Simulation summary

According to hybrid DFT (HSE06), the (010) surface plane of TiWNi2Si2 (titanium tungsten nickel silicide) (space group P21/m) (5.4 Å thick) has a N(E) within ~0.2 eV of EF of 0.346 states/eV per atom.
At the hybrid DFT (HSE06) level, a neutral vacancy on the N sublattice (V(N)) (site 1 of 2) in ScTi5N6 (scandium titanium nitride) (space group C2/m) (36-atom simulation cell, with respect to the elemental phases) (remark: doubtful: it includes the strain energy of another functional's geometry) shows an E_f of 2.77 eV.
At the PET-MAD-S 1.6 (machine-learned potential) level, Hf2Ru (space group P4/mmm) shows a formation enthalpy of -0.55 eV per atom.
At the DFT (r2SCAN) level, a Cu-for-Ag substitution (Cu(Ag)) in intermetallic CaAg2In5 (space group Immm) (on 1 of 6 sublattice sites) shows a N(E) within ~0.4 eV of EF of 0.294 states/eV per atom.
According to PET-OMat-S (machine-learned potential), HfNi6Ge6 (space group P6/mmm) has a bulk modulus B of 145 GPa.
According to DFT (r2SCAN), MgZn3SeSTe2 (space group C2) has an electron effective mass of 0.15 m_e.
At the optB88-vdW level, an intermetallic Mg3Y3Ir2Au(10-10) slab (space group P-62m) (12.7 Å thick) (remark: doubtful: it includes the strain energy of another functional's geometry) shows a surface energy σ of 1.28 J m-2.
According to mBEEF, the (100) surface plane of Ga3Al2P5 (gallium aluminum phosphide) (space group Imm2) (7.7 Å thick) has an electron affinity χ of 4.20 eV.
At the N12 level, a Pb-for-vanadium substitution (Pb(V)) in A15 V3Ir (on 1 of 24 sublattice sites) shows a N(E) within ~0.4 eV of EF of 0.906 states/eV per atom.
At the r²SCAN+D3(BJ) level, a Nb-for-Hf substitution (Nb(Hf)) (site 2 of 3) in Hf3S4Te2 (space group P3m1) (on 1 of 12 sublattice sites) shows a N(E) within ~0.4 eV of EF of 0.267 states/eV per atom.
At the LAK level, neutral Ti on the Be site (Ti(Be)) (12-fold site) in intermetallic Be12Ti (space group C2/m) (26-atom supercell) shows a N(E) within ~0.4 eV of EF of 0.204 states/eV per atom.
According to DFT (PBEsol), intermetallic Ta2Mo (space group P-3m1) has a N(E) within ~0.4 eV of EF of 0.961 states/eV per atom.